{"formula": "UPu4O10", "sg": "#87", "xc": "r2SCAN", "magnitude of the spin contribution to the uranium magnetic moment in the presence of SOC [μB]": 1.02, "magnitude of the spin contribution to the plutonium magnetic moment in the presence of SOC [μB]": 3.65, "total spin moment (SOC included) [μB per formula unit]": 17.25}
{"formula": "tungsten telluride", "sg": "#12", "xc": "r2SCAN+rVV10", "distance between the nearest tungsten and tellurium atoms [angstrom]": 2.71}